Q: What does HSE06 on r2SCAN geometries give for substitutional Re on the Si site at the 30° Shockley partial dislocation in cubic Si in Fd-3m (Burgers vector 1/6⟨112⟩, line along ⟨110⟩, glide plane (111), core structure: glide set, with its core atoms paired along the line, one defect per 15.4 Å of line) (remark: not checked against measurements)?
A: The most stable charge state (at the core, Fermi level at mid-gap) is -1 e, the most stable charge state (in the bulk, Fermi level at mid-gap) is -1 e, the transition level above the bulk valence band (+1/0, at the core) is 0.23 eV, the transition level above the bulk valence band (0/-1, at the core) is 0.49 eV and the transition level above the bulk valence band (0/-1, in the bulk) is 0.48 eV.

Q: What does HSE06 on r2SCAN geometries give for Mg substituting for In at the In core of a 90° Shockley partial in cubic InP in F-43m (Burgers vector 1/6⟨112⟩, line along ⟨110⟩, glide plane (111), core structure: glide set, with the double-period reconstruction, one defect per 16.7 Å of line) (remark: not checked against measurements)?
A: The most stable charge state (at the core, Fermi level 64% of the way up the gap) is 1 e and the most stable charge state (in the bulk, Fermi level 64% of the way up the gap) is -1 e.